Computed values

cubic TiTaRu$_{2}$ (No. 225) by DFT-r2SCAN → lowest optical phonon at the zone centre (negative if imaginary) 164.7 cm⁻¹